Computed values

- Pd4GaAl5 (#164): r²SCAN share of sunlight that a flat surface absorbs 42 %, plasmonic quality −ε1/ε2 at 633 nm 0.25, reflectance at 633 nm 59 %, transmittance of daylight through a film 10 nm thick 32 %, contrast of the reflectance between polarisations at 633 nm 11 points, ratio of the second-greatest to the greatest of the three principal plasma energies 1